{"formula": "a-InGaZnO4 cooled at a rate of 3 × 10¹² K/s", "case": "Zn atom (bonded to 3 O and 1 H; to 4 O without the defect; 1.70 Å from the defect) at an O vacancy holding two H (charge +2; as one H on metal and a hydroxyl; the missing O was bonded to 1 In, 1 Ga and 2 Zn; nearest metals Ga at 1.9 Å, Zn at 2.1 Å, Zn at 2.5 Å, In at 2.6 Å and Ga at 3.5 Å)", "xc": "r²SCAN", "remark": "such values missed their lab check; a learned potential made the glass; includes a lasting rearrangement of the glass", "⁶⁷Zn quadrupolar coupling constant C_Q [MHz]": 14.1, "asymmetry parameter of the nuclear quadrupole interaction": 0.56}